Computed values

formula, symmetry, system, method, lowest optical phonon at the zone centre (negative if imaginary) [cm⁻¹]
PdNiV4, No. 65, under biaxial strain of +1.5% in the (001) plane, HSE06, 71.23
CdSiF6, No. 148, "(10-10) biaxial strain, ε∥ = +2%, ε⊥ = 0", SevenNet-0 (machine-learned potential), 86.12
Sn6AuNi5, No. 148, under biaxial strain of -1.5% in the (0001) plane, PBEsol, 66.76
VSi, No. 62, -, HSE06, 213.3